{"formula": "gas-phase dissociative ionization e⁻ + Hf(OtBu)2 → Hf(OtBu) + OtBu⁺ (rearranged) + 2 e⁻", "xc": "r²SCAN-D4//ωB97X-D3(BJ)", "remark": "not checked against measurements", "minimum energy thermochemically required for the reaction at 0 K [eV]": 10.93}